DFT results

GaRuO4 (P21/c), neutral Ru vacancy, Ru-rich by r²SCAN (remark: ends as Ga on Ru's site, 4.6 Å from a vacancy of Ga) -> defect formation energy 6.82 eV
monolayer Bi2Te3 stacked on monolayer MoSSe by r2SCAN+rVV10 -> interface dipole -0.006 eV
Li4CuOsO6 (C2) by r2SCAN+U -> quadrupole coupling size (Os) 310 MHz, highest NQR line (Os) 156 MHz
Ti4TaCo (Cmmm) by r2SCAN + spin-orbit coupling -> magnetic anisotropy constant 1.08 MJ/m³, magnetic anisotropy energy 0.65 meV per magnetic atom
2-MnP4 (P-1), holes by HSE06 + spin-orbit coupling -> Seebeck coefficient at 900 K (doping 1e+18 per cm³) 786 μV/K, Seebeck coefficient at 900 K (doping 1e+19 per cm³) 590 μV/K, Seebeck coefficient at 900 K (doping 1e+20 per cm³) 392 μV/K, Seebeck coefficient at 900 K (doping 1e+21 per cm³) 201 μV/K
Pb5ZrTi4O15 (Cmm2), Ti_Zr by DD-RSH-CAM -> transition level below conduction band (0/-1) 0.30 eV
C6H6N4O3Pb (P-1), Cl_O, Wyckoff position 2i (0.21, 0.11, 0.02), chemical potentials set by the decomposition products by r2SCAN+rVV10 with HSE06 band edges (remark: further charges may be stable) -> formation energy with Fermi level at valence band top (charge +1) -0.51 eV
Ti3IrSe6 (R-3), Ir-193 Moessbauer spectrometry by r²SCAN -> quadrupole splitting (Ir) -0.05 mm/s, field gradient Vzz (Ir) -0.30 ×10²¹ V/m², field gradient's asymmetry (Ir) 0.00
La5PtCu2 (I4/mcm) by r²SCAN -> field gradient Vzz (Pt) -15.2 ×10²¹ V/m², field gradient's asymmetry (Pt) 0.00
VMn2Si6 (C222) by r2SCAN + spin-orbit coupling -> magnetic anisotropy constant 0.082 MJ/m³, magnetic anisotropy energy 0.027 meV per magnetic atom
Ce5Sb3 (P6_3/mcm) by r2SCAN+rVV10 -> mean Bader basin volume (Ce) 26.3 Å³, mean Bader basin volume (Sb) 37.7 Å³
PtN2S2 (C2/m) by r2SCAN + spin-orbit coupling -> undoped Seebeck coefficient (900 K) -637 μV/K
orthorhombic La2Ti2O7 (Cmc2_1) by r²SCAN -> electron polaron mass 6.0 m_e
beta-InSe, electron transport by HSE06 + spin-orbit coupling -> highest power factor over relaxation time (with a coefficient of at least 100 microvolt per K, 600 K) 3.9 ×10¹⁰ W/(m K² s), highest power factor over relaxation time (with a coefficient of at least 100 microvolt per K, 900 K) 8.3 ×10¹⁰ W/(m K² s)
PuIr3B2 (P6/mmm) by r²SCAN -> field gradient Vzz (Ir) -4.27 ×10²¹ V/m², field gradient's asymmetry (Ir) 0.70, quadrupole coupling size (Ir) 84.2 MHz, highest NQR line (Ir) 45.5 MHz, field gradient Vzz (B) 0.21 ×10²¹ V/m²
BaPd(PO4)2 (C2/m), Ba_Pd, in equilibrium with the competing phases the host would decompose into by r2SCAN with HSE06 band edges (remark: further charges may be stable) -> formation energy with Fermi level in mid gap 4.76 eV